* ZnBeO2 [I-42d], temperature: 300: r2SCAN lattice thermal conductivity along the c axis at room temperature (BTE, r2SCAN) 23.45 W/(m·K)
* protactinium pentoxide [R-3m], temperature: 300: r2SCAN lattice thermal conductivity along the c axis at room temperature (BTE, r2SCAN) 6.92 W/(m·K)
* Hf1 Se3 Sn1 [Pnma], temperature: 300: r2SCAN+rVV10 lattice thermal conductivity along the c axis at room temperature (BTE, r2SCAN) 0.59 W/(m·K)
* B1 N3 Sr3 [P4/mmm], temperature: 300: r2SCAN lattice thermal conductivity along the c axis at room temperature (BTE, r2SCAN) 3.32 W/(m·K)
* Bi1 Dy3 O3 [P-1], temperature: 300: r2SCAN lattice thermal conductivity along the c axis at room temperature (BTE, r2SCAN) 3.31 W/(m·K)